Calculated properties

With DFT-HSE06, we obtain for Au on Si's site next to Bi on Si's site in diamond cubic Si in Fd-3m (net spin 3 μB at charge +1 and 2 μB at charge 0, in a metastable form at charge 0) (remark: the spin is unsure; such barriers missed their lab check, and real ones can be far lower) an activation barrier for capture of an electron at charge +1, Marcus model of 1.79 eV, a classical barrier to hole trapping by the defect in charge state 0, from configuration-coordinate curves of 0.06 eV and a nonradiative hole capture barrier in the Marcus approximation, charge state 0 before capture of 0.06 eV.